Calculated properties

Task: estimate the r2SCAN+DMFT at 600 K with a fixed double counting result for Mn5Fe2 (C2/c, No. 15).
Answer: change in resistivity ρ on lowering the assumed scattering rate from Γ to Γ/10 4 %, paramagnetic PF (DMFT, 600 K) 0.0 μW/(cm K²) and κ_el (DMFT, PM phase, T = 600 K) 14.0 W m-1 K-1

Task: estimate the PBEsol+DMFT at 600 K result for Ca4Cu3Mn2O4S4 (Ibam, No. 72).
Answer: change in resistivity ρ on lowering the assumed scattering rate from Γ to Γ/10 7 %, κ_el (DMFT, PM phase, T = 600 K) 0.7 W m-1 K-1 and paramagnetic PF (DMFT, 600 K) 0.0 μW/(cm K²)

Q: What does PBEsol+DMFT at 600 K with a fixed double counting give for L12 FeNi3 (Pm-3m) (double counting: fixed, bands: pbesol, kelvin: 600)?
A: The change in resistivity ρ on lowering the assumed scattering rate from Γ to Γ/10 is 23 % and the κ_el (DMFT, PM phase, T = 600 K) is 18.3 W m-1 K-1.

Q: What does r2SCAN+DMFT at 600 K with a fixed double counting give for Zr2Mn3Ni (R-3m, No. 166)?
A: The change in resistivity ρ on lowering the assumed scattering rate from Γ to Γ/10 is 11 %, the paramagnetic PF (DMFT, 600 K) is 0.0 μW/(cm K²) and the κ_el (DMFT, PM phase, T = 600 K) is 12.7 W m-1 K-1.

Q: What does r2SCAN+DMFT at 600 K with J = 0.3 eV and a fixed double counting give for Mn3SnC (Pm-3m, No. 221) (j: 0.3, double counting: fixed, bands: r2scan, kelvin: 600)?
A: The change in resistivity ρ on lowering the assumed scattering rate from Γ to Γ/10 is 46 %.

Task: estimate the r2SCAN+DMFT at 600 K with a fixed double counting result for YMn4Al8 (I4/mmm).
Answer: change in resistivity ρ on lowering the assumed scattering rate from Γ to Γ/10 33 %, paramagnetic PF (DMFT, 600 K) 0.0 μW/(cm K²) and κ_el (DMFT, PM phase, T = 600 K) 13.4 W m-1 K-1

Task: estimate the r2SCAN+DMFT at 600 K with a fixed double counting result for CuPtO2 (Pmmm, No. 47) (double counting: fixed, bands: r2scan, kelvin: 600).
Answer: change in resistivity ρ on lowering the assumed scattering rate from Γ to Γ/10 87 %

Q: What does r2SCAN+DMFT at 600 K with J = 0.2 eV and a fixed double counting give for Fe5Ni7 (P4/mmm) (j: 0.2, double counting: fixed, bands: r2scan, kelvin: 600)?
A: The change in resistivity ρ on lowering the assumed scattering rate from Γ to Γ/10 is 65 %.

Q: What does r2SCAN+DMFT at 600 K with a fixed double counting give for Fe5Pt3 (P4/mmm, No. 123) (double counting: fixed, bands: r2scan, kelvin: 600)?
A: The change in resistivity ρ on lowering the assumed scattering rate from Γ to Γ/10 is 5 %, the paramagnetic PF (DMFT, 600 K) is 0.7 μW/(cm K²) and the κ_el (DMFT, PM phase, T = 600 K) is 17.5 W m-1 K-1.

Task: estimate the r2SCAN+DMFT at 600 K with a fixed double counting result for Mn4Fe3Al (Immm, No. 71).
Answer: change in resistivity ρ on lowering the assumed scattering rate from Γ to Γ/10 4 %, paramagnetic PF (DMFT, 600 K) 0.0 μW/(cm K²) and κ_el (DMFT, PM phase, T = 600 K) 12.4 W m-1 K-1

Task: estimate the r2SCAN+DMFT at 600 K with J = 0.97 eV and a fixed double counting result for Fe3GaGe2 (P6/mmm) (j: 0.97, double counting: fixed, bands: r2scan, kelvin: 600).
Answer: change in resistivity ρ on lowering the assumed scattering rate from Γ to Γ/10 9 % and κ_el (DMFT, PM phase, T = 600 K) 10.5 W m-1 K-1

Q: What does r2SCAN+DMFT at 600 K with a fixed double counting give for half-Heusler MnNiSb?
A: The change in resistivity ρ on lowering the assumed scattering rate from Γ to Γ/10 is 3 %, the paramagnetic PF (DMFT, 600 K) is 1.2 μW/(cm K²) and the κ_el (DMFT, PM phase, T = 600 K) is 7.7 W m-1 K-1.

Q: What does r2SCAN+DMFT at 600 K with a fixed double counting give for TcCo2In4 (P4/mmm)?
A: The change in resistivity ρ on lowering the assumed scattering rate from Γ to Γ/10 is 78 %.

Task: estimate the r2SCAN+DMFT at 600 K with J = 0.55 eV and a fixed double counting result for ScMn6Ge6 (P6/mmm, No. 191) (j: 0.55, double counting: fixed, bands: r2scan, kelvin: 600).
Answer: change in resistivity ρ on lowering the assumed scattering rate from Γ to Γ/10 18 % and κ_el (DMFT, PM phase, T = 600 K) 12.8 W m-1 K-1

Q: What does r2SCAN+DMFT at 600 K with J = 0.55 eV and a fixed double counting give for Mn2Co4GaGe (R-3m, No. 166) (j: 0.55, double counting: fixed, bands: r2scan, kelvin: 600)?
A: The change in resistivity ρ on lowering the assumed scattering rate from Γ to Γ/10 is 15 %, the paramagnetic PF (DMFT, 600 K) is 1.6 μW/(cm K²) and the κ_el (DMFT, PM phase, T = 600 K) is 8.5 W m-1 K-1.

Q: What does r2SCAN+DMFT at 600 K with a fixed double counting give for V7Rh (Im-3m, No. 229)?
A: The change in resistivity ρ on lowering the assumed scattering rate from Γ to Γ/10 is 83 %.

Q: What does r2SCAN+DMFT at 600 K with a fixed double counting give for Heusler Co2NbGa?
A: The change in resistivity ρ on lowering the assumed scattering rate from Γ to Γ/10 is 29 % and the κ_el (DMFT, PM phase, T = 600 K) is 9.5 W m-1 K-1.

Task: estimate the r2SCAN+DMFT at 600 K with a fixed double counting result for FeCo4 (I4/m).
Answer: change in resistivity ρ on lowering the assumed scattering rate from Γ to Γ/10 17 %, paramagnetic PF (DMFT, 600 K) 0.0 μW/(cm K²) and κ_el (DMFT, PM phase, T = 600 K) 26.3 W m-1 K-1

Task: estimate the r2SCAN+DMFT at 600 K with a fixed double counting result for ordered FeGa0.25Al0.75 (Pmmm, No. 47).
Answer: change in resistivity ρ on lowering the assumed scattering rate from Γ to Γ/10 20 %, paramagnetic PF (DMFT, 600 K) 0.2 μW/(cm K²) and κ_el (DMFT, PM phase, T = 600 K) 14.4 W m-1 K-1

Task: estimate the r2SCAN+DMFT at 600 K with a fixed double counting result for tricobalt boride (Pnma, No. 62).
Answer: change in resistivity ρ on lowering the assumed scattering rate from Γ to Γ/10 24 % and κ_el (DMFT, PM phase, T = 600 K) 18.2 W m-1 K-1

Q: What does r2SCAN+DMFT at 600 K with a fixed double counting give for Dy2Fe14Al3 (R-3m, No. 166)?
A: The change in resistivity ρ on lowering the assumed scattering rate from Γ to Γ/10 is 4 % and the κ_el (DMFT, PM phase, T = 600 K) is 9.9 W m-1 K-1.

Q: What does r2SCAN+DMFT at 600 K with a fixed double counting give for Mn12Os17 (I-43m, No. 217)?
A: The change in resistivity ρ on lowering the assumed scattering rate from Γ to Γ/10 is 44 % and the κ_el (DMFT, PM phase, T = 600 K) is 23.2 W m-1 K-1.

Task: estimate the r2SCAN+DMFT at 600 K with J = 0.55 eV and a fixed double counting result for Mn3SnH (Pm-3m, No. 221) (j: 0.55, double counting: fixed, bands: r2scan, kelvin: 600).
Answer: change in resistivity ρ on lowering the assumed scattering rate from Γ to Γ/10 2 %, paramagnetic PF (DMFT, 600 K) 0.0 μW/(cm K²) and κ_el (DMFT, PM phase, T = 600 K) 7.27 W m-1 K-1

Task: estimate the r2SCAN+DMFT at 600 K with a fixed double counting result for ErFe4Al8 (I4/mmm, No. 139).
Answer: change in resistivity ρ on lowering the assumed scattering rate from Γ to Γ/10 26 %, paramagnetic PF (DMFT, 600 K) 0.1 μW/(cm K²) and κ_el (DMFT, PM phase, T = 600 K) 14.2 W m-1 K-1

Task: estimate the r2SCAN+DMFT at 600 K with a fixed double counting result for Mn2Co3Al (P-3m1) (double counting: fixed, bands: r2scan, kelvin: 600).
Answer: change in resistivity ρ on lowering the assumed scattering rate from Γ to Γ/10 3 %, paramagnetic PF (DMFT, 600 K) 0.7 μW/(cm K²) and κ_el (DMFT, PM phase, T = 600 K) 8.4 W m-1 K-1

Q: What does r2SCAN+DMFT at 600 K with a fixed double counting give for Zr2Fe7 (C2/m, No. 12)?
A: The change in resistivity ρ on lowering the assumed scattering rate from Γ to Γ/10 is 7 % and the κ_el (DMFT, PM phase, T = 600 K) is 14.6 W m-1 K-1.

Q: What does r2SCAN+DMFT at 600 K with a fixed double counting give for Fe14GaGe (Cmmm, No. 65)?
A: The change in resistivity ρ on lowering the assumed scattering rate from Γ to Γ/10 is 7 %, the paramagnetic PF (DMFT, 600 K) is 0.0 μW/(cm K²) and the κ_el (DMFT, PM phase, T = 600 K) is 13.5 W m-1 K-1.

Task: estimate the r2SCAN+DMFT at 600 K with a fixed double counting result for Ta2Fe3Ga (P63/mmc, No. 194).
Answer: change in resistivity ρ on lowering the assumed scattering rate from Γ to Γ/10 19 % and κ_el (DMFT, PM phase, T = 600 K) 14.1 W m-1 K-1

Task: estimate the r2SCAN+DMFT at 600 K with a fixed double counting result for NdFe4Co (P-6m2).
Answer: change in resistivity ρ on lowering the assumed scattering rate from Γ to Γ/10 9 %, paramagnetic PF (DMFT, 600 K) 0.0 μW/(cm K²) and κ_el (DMFT, PM phase, T = 600 K) 15.5 W m-1 K-1

Q: What does r2SCAN+DMFT at 600 K with a fixed double counting give for Fe8Ga2Ge (C2/m, No. 12)?
A: The change in resistivity ρ on lowering the assumed scattering rate from Γ to Γ/10 is 2 %, the paramagnetic PF (DMFT, 600 K) is 0.1 μW/(cm K²) and the κ_el (DMFT, PM phase, T = 600 K) is 9.9 W m-1 K-1.

Task: estimate the r2SCAN+DMFT at 600 K with a fixed double counting result for NdRe2Fe10 (Immm, No. 71).
Answer: change in resistivity ρ on lowering the assumed scattering rate from Γ to Γ/10 8 % and κ_el (DMFT, PM phase, T = 600 K) 15.3 W m-1 K-1

Q: What does r2SCAN+DMFT at 600 K with a fixed double counting give for Co7Pd6 (R-3m, No. 166)?
A: The change in resistivity ρ on lowering the assumed scattering rate from Γ to Γ/10 is 10 % and the κ_el (DMFT, PM phase, T = 600 K) is 18.4 W m-1 K-1.